Task: estimate the r2SCAN result for the 11 O atoms (those within 4 Å of the defect) at an O vacancy (charge 0; the missing O was bonded to 2 In and 1 Ga; nearest metals Ga at 1.6 Å, In at 2.0 Å, In at 2.2 Å, Ga at 3.0 Å and In at 3.5 Å) in amorphous In-Ga oxide (In:Ga = 3:1) (remark: not checked against measurements; a learned potential made the glass).
Answer: average O 1s XPS binding-energy shift (initial-state approximation, referenced to the same atoms without the defect) 0.06 eV